Simulation summary

formula & space group & case & method & result \\
\hline
ordered Ta$_{0.5}$Nb$_{0.5}$As$_{0.25}$P$_{0.75}$ & Pmm2, #25 & under uniaxial strain of +1.2% in the [100] direction & DFT-r2SCAN & strain energy per atom 1.842 meV/atom; longitudinal stress in uniaxial tension (+) or compression (−) 3.059 GPa \\
ordered CuIn$_{0.5}$Al$_{0.5}$Se$_{2}$ & P$\bar{3}$m1, #164 & under uniaxial strain of +0.75% in the [11$\bar{2}$0] direction & DFT (LDA) & strain energy per atom 0.201 meV/atom; longitudinal stress in uniaxial tension (+) or compression (−) 0.433 GPa \\
ordered Sn$_{0.25}$Si$_{0.75}$ & R3m, #160 & under biaxial strain of +1.5% in the (0001) plane, other dimensions fixed & GFN1-xTB (tight binding) & strain energy per atom 4.868 meV/atom; direction-averaged in-plane stress σ$_{ip}$ (positive for tension) 2.039 GPa \\
Br6 Cd1 Cs2 Pb1 & P4/mmm, #123 & under biaxial strain of +3% in the (100) plane, other dimensions fixed & DFT-r2SCAN & strain energy per atom 10.96 meV/atom; direction-averaged in-plane stress σ$_{ip}$ (positive for tension) 1.493 GPa \\